- InSb:Be (F-43m, N_Be = 4.5×10²⁰ cm⁻³, 3.12% of In sites), periodic array of neutral dopants, at the undoped r2SCAN+rVV10 lattice, no spin-orbit coupling: TASK on r2SCAN geometries (remark: the same calculation in HSE06 missed its lab check) rise of the absorption edge (undoped host with as many holes in rigid bands) 0.407 eV, optical effective mass (undoped host with as many holes in rigid bands) 0.362 m_e, unscreened plasma energy (undoped host with as many holes in rigid bands) 1.31 eV
- alpha-Al2O3 (space group R-3c), C incorporated on the O sublattice adjacent to Si incorporated on the Al sublattice, charge +1, spin 1, about C1 symmetry, nucleus: O with 4 Al at 1.85 to 2.03 Å, 2.58 Å from the atom with the most spin: HSE06 isotropic ¹⁷O hyperfine coupling a -18.0 MHz, axial ¹⁷O hyperfine coupling b (A∥ = a + 2b) -5.82 MHz, quadrupole coupling eQVzz/h of ¹⁷O 2.58 MHz, field-gradient asymmetry η 0.29, net spin on the atom (in its Voronoi cell) 0.070 electrons, net s spin on the atom (in its PAW sphere) 0.005 electrons
- (V_O + H) near the interface of amorphous SiO2 with overlying monoclinic HfO2(001), 2.5 Å into the monoclinic HfO2 from interface 1: r2SCAN (remark: one site in one model; a nearby site is lower; a lower state of another sort isn't counted; not checked against measurements) binding energy (positive if bound) relative to interstitial H 4.7 Å into the monoclinic HfO2 (Fermi level at mid-gap of monoclinic HfO2) 1.31 eV
- pre-reactive complex for gas-phase ligand exchange between WHBr4 and BH3 to form WH2Br3 and BH2Br, doublet: ωB97X-V W-B distance (additional bond between the two reactants) 2.39 Å, W-B Mayer bond order (additional bond between the two reactants) 0.50, H-B distance (additional bond between the two reactants) 1.32 Å, H-B Mayer bond order (additional bond between the two reactants) 0.49, total Hirshfeld charge on the first reactant's atoms 0.13 e, net spin population on the first reactant's atoms 0.98
- Si–Ge oxidation by H2O2(aq) in SiGe modeled as the Si(GeH3)(OH)F-GeH3 cluster, 3 further explicit waters, etchant at 1 mol/L, multistep oxidation: r2SCAN-D4/SMD//B3LYP-D4 (remark: this method missed its lab check; the change with temperature is unreliable; ωB97M-V's barriers for Ge and SiGe are far above those from measured etch rates) log10 of the Eyring rate per bond in s⁻¹ (80 °C, 1 mol/L of etchant) 5.6
- gas-phase reaction Ru(C2H5)Cp(CO)2 + Si(NH2)(OSiH3)3 → Ru(NHSi(OSiH3)3)Cp(CO)2 + C2H6, second reactant: a molecular model of an amino group on oxide; surface modeled: silicon oxynitride: ωB97M-V//ωB97X-D3(BJ) (remark: not checked against measurements) transition-state enthalpy at 298 K (relative to the separated reactants, singlet path, step 1 of 3) 195.2 kJ/mol
- MoH2Cp2 adsorbed on Si-terminated tetragonal MoSi2(112) precovered with 4.8 I per nm², 1.65 nm² cell: rev-vdW-DF2 (remark: the surface itself rearranges; the layer rearranges into a higher form than its reference, and a lower one may exist) shortest bond from adsorbate Mo to surface Si 2.76 Å, longest Mo-C bond length within the adsorbate 2.34 Å, longest C-C bond length within the adsorbate 1.44 Å, Mo-H bond length within the adsorbate 1.70 Å
- Si-terminated RhSi(011) (MnP type) with subsurface interstitial O, axes b < a < c, the most weakly bound atom of an adsorbed layer of 5.1 O atoms/nm² (4 per cell), with the others left on the surface, most stable site 2.15 to 4.3 Å deep: r2SCAN+rVV10 on rescaled rev-vdW-DF2 geometries (remark: the same calculation in rev-vdW-DF2 missed its lab check on pure metals; a host atom moved far off its site; reference state: metastable, as a structure with a displaced host atom lies lower) energy relative to O on the surface 2.08 eV
- non-crystalline In–Ga–Zn oxide with [In]:[Ga]:[Zn] = 1:1:2, Zn atom (bonded to 4 O; 3.94 Å from the defect) at interstitial H (charge -1; as H on metal; nearest metals Ga at 1.6 Å, In at 2.2 Å, Zn at 2.6 Å, Zn at 2.7 Å and Ga at 3.6 Å): HSE06 on r2SCAN geometries (remark: such values missed their lab check; a learned potential made the glass; usually not the lowest form at this charge; includes a lasting rearrangement of the glass) quadrupole coupling C_Q of ⁶⁷Zn -19.8 MHz
- single missing O atom in a stack of monoclinic HfO2(010) between two TiN(001) electrodes with 7.5 further O atoms per nm², 9.6 Å from the electrode's outer plane at interface 1, in the monoclinic HfO2, at a site bonded to 4 Hf, 9.4×10¹³ per cm²: LAK (remark: one site in one model; not checked against measurements) formation energy at the electrode's Fermi level (against O2 molecules) 6.58 eV, scavenging energy to move this site's O into the electrode (negative if favourable) (on an inner site of the electrode's N, which is pushed towards the interface or into it) 6.00 eV, scavenging energy to move this site's O into the electrode (negative if favourable) (in a vacancy of N that the electrode already has) 1.39 eV, energy to move this site's O to the nearer interface (negative if favourable) 4.32 eV
- hydroxylated (-111)-oriented monoclinic HfO2 surface with 2.3 × 10¹⁴ terminal and 2.3 × 10¹⁴ bridging OH per cm², band of the Mo-O stretch of O bonded to Mo (one mode per cell) at the reacting site after the step O-H* + O-MoO2Cl* → (O)2MoO2* + HCl (earlier: MoO2Cl2 binds at O-H and loses Cl as HCl), 1.3 nm² cell: r2SCAN+rVV10 (remark: such values missed their lab check in r2SCAN+rVV10; other bonds also changed, which the equation doesn't show; the product may have lower forms) harmonic wavenumber 1016 cm-1, harmonic wavenumber with D in place of H 1016 cm-1
- defect complex of an oxygen vacancy and an added fluorine atom near the a-Al2O3/a-SiO2 heterointerface, 2.6 Å into the amorphous Al2O3 from interface 1: HSE06 (remark: one site in one model; a nearby site is lower; a lower state of another sort isn't counted; a lower structure may be missing; not checked against measurements) passivation reaction energy (negative if exothermic) exchanging atoms with F2 molecules (Fermi level at mid-gap of amorphous Al2O3) -5.72 eV, passivation reaction energy (negative if exothermic) from HF, releasing 1/2 H2 (Fermi level at mid-gap of amorphous Al2O3) -2.81 eV
- BN (space group F-43m), recoiling B atom, bonded to 4 N, 184-atom cell at 0 K, kicked about 3° off [100], 53° from pointing at a bonded neighbour, on a line that passes 0.2 Å from the B atom 3.6 Å ahead: r2SCAN molecular dynamics farthest excursion of the struck atom (after a recoil of 11.9 eV) 1.56 Å, farthest excursion of the struck atom (after a recoil of 14.3 eV) 1.88 Å, farthest excursion of the struck atom (after a recoil of 17.2 eV) 2.10 Å, farthest excursion of the struck atom (after a recoil of 20.6 eV) 2.30 Å, farthest excursion of the struck atom (after a recoil of 24.8 eV) 2.49 Å, farthest excursion of the struck atom (after a recoil of 29.7 eV) 2.66 Å
- Os2Al3 (space group I4/mmm), suspended (110)-oriented film, 0.66 nm in thickness,, 3 atomic layers: r2SCAN (remark: not checked against measurements) excess energy over the bulk crystal (0 K) 0.607 eV/atom, excess energy per nominal surface area (0 K) 2.35 J/m²
- aqueous SiH2(GeH3)-OH + HF2⁻ reaction (Si–O cleavage, SiGe cluster model), 3 further explicit waters, etchant at 1 mol/L, associative path: PBE0-D3(BJ)/SMD//B3LYP-D4 (remark: this method missed its lab check) Gibbs energy of the reactant complex relative to the separated reactants (25 °C) 17.1 kJ/mol, Gibbs energy of the first intermediate relative to the separated reactants (adduct, 25 °C) 36.6 kJ/mol, Gibbs energy of the second transition state relative to the separated reactants (2 H transfers, 25 °C) 40.6 kJ/mol, Gibbs energy of the second intermediate relative to the separated reactants (adduct, 25 °C) 20.6 kJ/mol, Gibbs energy of the product complex relative to the separated reactants (25 °C) 2.2 kJ/mol
- elementary step HCN* + * → CN* + H* on NiAl(100) with Al termination: RPBE//rev-vdW-DF2 (remark: not checked against measurements) reaction energy (each species adsorbed separately) 0.28 eV
- hydroxylated anatase TiO2(001) at a terminal OH coverage of 4.7 nm⁻², C atom (bonded to 2 H and 2 C) of intact adsorbed Si(nPr)Cl3, coverage 0.78 per nm²: HSE06 ΔSCF on r2SCAN+rVV10 geometries (remark: not checked against measurements; the real surface's full reconstruction is left out) core-level C 1s binding-energy shift (relative to C bonded to 2 H and 2 C in gaseous Si(nPr)Cl3) -1.05 eV
- non-crystalline In–Ga–Zn oxide with [In]:[Ga]:[Zn] = 4:1:1, In atom (bonded to 6 O at 2.09 to 2.26 Å), defect-free, quenched sample 7: LAK on r2SCAN geometries (remark: such values missed their lab check, which had only other elements; a learned potential made the glass) quadrupole coupling C_Q of ¹¹⁵In 137 MHz
- Be/Si co-doped rocksalt AlN with 8.33% Be and 8.33% Si on the cation sites, stress-free, one quasi-random Al40Be4Si4N48 cell: LDA (remark: not checked against measurements) lattice constant a 3.981 Å
- SiH4* → SiH3* + H* on Ni/Si-terminated NiSi(111) with 1.3 iPr-amd per nm², 1.54 nm² cell, iPr-amd: N,N'-diisopropylacetamidinate: rev-vdW-DF2 (remark: not checked against measurements; an adsorbed state may be short-lived) reaction energy (each species adsorbed separately) -1.00 eV
- monoclinic Ga2O3, vacancy on the Ga sublattice adjacent to the H interstitial, on the Ga site with 4 O neighbours at a mean 1.84 Å, net spin 1 μB at charge -1 and 0 μB at charge -2, in a metastable form at charge -2: r2SCAN (remark: the host also self-traps holes; from an extrapolated curve; such barriers missed their lab check, and real ones can be far lower) classical capture barrier from the configuration-coordinate curves (hole capture at charge -2) 0.10 eV
- amorphous InZnO_x (In/Zn = 1/2), O atom (bonded to 1 In and 3 Zn; 2.74 Å from the defect) at an O vacancy with one H 4.2 Å away (charge -1; as H on metal; the missing O was bonded to 2 In and 2 Zn; the metals nearest to the vacant site are In at 1.6 Å, Zn at 2.0 Å, Zn at 2.5 Å, In at 3.1 Å and Zn at 3.3 Å): HSE06 on r2SCAN geometries (remark: such values missed their lab check; a learned potential made the glass; it may ionize in a larger cell; metals trap two of the electrons, and in HSE06 such forms are almost never as stable as charge +1) quadrupole coupling C_Q of ¹⁷O -1.97 MHz
- interstitial H near the interface of amorphous Al2O3 on ZnO(11-20), 4.2 Å into the amorphous Al2O3 from interface 2, bonded to 1 O at charge +1, bonded to 1 Al at charge -1, Fermi level at the VBM of ZnO, against H2 molecules: r2SCAN (remark: one site in one model; includes a wider rearrangement of the stack; not converged with the cell's size; not checked against measurements) formation energy (charge +1) -2.71 eV
- amorphous In-Ga-Zn oxide (In:Ga:Zn = 2:1:3), O atom (bonded to 1 In, 1 Ga and 1 Zn; 2.69 Å from the defect) at an O vacancy (charge +2; the missing O was bonded to 3 In and 1 Zn; nearest metals In at 2.3 Å, In at 2.3 Å, In at 2.4 Å, Zn at 2.8 Å and Zn at 3.3 Å): LAK on r2SCAN geometries (remark: such values missed their lab check; a learned potential made the glass) quadrupole coupling C_Q of ¹⁷O 4.92 MHz
- the reaction CH3CH2CH2* → CH3CHCH2* + H* on Al/Ru-terminated RuAl(110): r2SCAN+rVV10//rev-vdW-DF2 (remark: the same calculation in rev-vdW-DF2 missed its lab check; the slab's lower magnetic state isn't used) activation barrier from the adsorbed reactant 0.08 eV
- OH-terminated α-cristobalite SiO2(101) with 4.9 OH nm⁻² as single silanols, reaction O-H* + O-Ta(NMe2)4* → (O)2Ta(NMe2)3* + HNMe2 (later ligand exchange; following O-H* + Ta(NMe2)5 → O-Ta(NMe2)4* + HNMe2; the grafted Ta is bonded to one O of the surface), 1.63 nm² cell: r2SCAN+rVV10 zero-point correction to the activation barrier (from an intermediate) 0.00 eV, zero-point correction to the reaction energy (to the separated products) 0.00 eV
- zinc-blende AlAs (space group F-43m), C on As's site next to a vacancy of As, charge 0: r2SCAN Bader charge of Al (one atom 1.6 Å from the defect's centre) 1.98 e, Bader charge of Al (mean over 2 atoms 2.8 Å from the defect's centre) 2.06 e, Bader charge of Al (mean over 2 atoms 3.1 Å from the defect's centre) 1.50 e, Bader charge of As (mean over 2 atoms 3.3 Å from the defect's centre) -1.94 e, Bader charge of As (mean over 2 atoms 3.4 Å from the defect's centre) -2.00 e, Bader charge of Al (one atom 3.9 Å from the defect's centre) 2.06 e
- cubic Y2O3 (space group Ia-3), Zn on Y's site, charge +2, spin 3/2, on the Y site with 6 O at a mean 2.28 Å, about C3 symmetry, nucleus: Y with 6 O at 2.21 to 2.36 Å, 2.31 Å from the atom with the most spin, mean of 3 alike: HSE06 (remark: a lower, rearranged state exists; the ground state is unsure; the isotropic part lacks core polarization) principal ⁸⁹Y hyperfine value (smallest in size) 2.21 MHz, principal ⁸⁹Y hyperfine value (middle in size) 2.35 MHz, principal ⁸⁹Y hyperfine value (largest in size) 2.40 MHz
- Ru (space group P63/mmc), ordered alloy with Rh substituting for 1 of 16 Ru atoms, neutral Ru15Rh cell of symmetry P-6m2, in tension along [0001], other stresses relaxed: r2SCAN true tensile stress (at 1% tensile strain) 5.69 GPa, true tensile stress (at 2.5% tensile strain) 13.7 GPa, true tensile stress (at 5% tensile strain) 25.7 GPa, true tensile stress (at 7.5% tensile strain) 35.7 GPa, true tensile stress (at 8.8% tensile strain) 39.5 GPa, true tensile stress (at 10% tensile strain) 40.7 GPa
- bare (110)-oriented Mo, loss peak (mostly the antisymmetric C-H stretch of CH3 bonded to N) in the infrared difference spectrum (after less before, reacting groups only, field normal to the surface, 20 cm-1 line width) of the step NMe2* + H* → HNMe2 (earlier: HNMe2 dissociates at a bond to H), 1.1 nm² cell: r2SCAN+rVV10 (remark: such values missed their lab check in r2SCAN+rVV10; the product may have lower forms) harmonic wavenumber 3028 cm-1
- amorphous InGaO_x (In/Ga = 1/5), O atom (bonded to 3 Ga; 3.73 Å from the defect) at an O vacancy (charge +2; the missing O was bonded to 3 Ga; nearest metals Ga at 2.0 Å, Ga at 2.0 Å, Ga at 2.3 Å, Ga at 2.8 Å and Ga at 3.0 Å): r2SCAN (remark: not checked against measurements; a learned potential made the glass; without the cell's charged background, about 0.2 eV higher per unit of positive charge; with the core hole its sign may differ) initial-state O 1s binding-energy shift (relative to its element's mean in the defect-free film) -0.04 eV, initial-state O 1s binding-energy shift (relative to the same atom without the defect) 0.42 eV
- Ti2AlC (space group P63/mmc), bound F–vacancy pair, with the vacancy on the C site,, F next to 6 Ti: PBEsol on rescaled r2SCAN geometries (remark: not checked against measurements) binding energy of interstitial F to the vacancy (positive if they attract, without zero-point energy) 1.40 eV, binding energy of interstitial F to the vacancy (positive if they attract, with zero-point energy from r2SCAN) 1.38 eV